Calculated properties

| Crystal | System | Functional | Remark | log10 of the uptake rate ratio of Ru(0001) to Al2O3 at 150 °C |
|---|---|---|---|---|
| bare Ru(0001) versus amorphous Al2O3 with 7.2 OH per nm² | initial uptake of bis(ethylcyclopentadienyl)ruthenium after the inhibitor aniline (100 Pa; a full layer wherever it stays), precursor at 10 Pa | transition-state theory on r2SCAN+rVV10 (no better than guessing on published processes) | this method missed its lab check on sticking probabilities; first steps on ideal surfaces, not a film's selectivity; one patch of a glass that a learned potential made; the slab has a lower form; this approach missed its lab check on selectivity; uptake on Ru(0001) may be too high | 17.6 |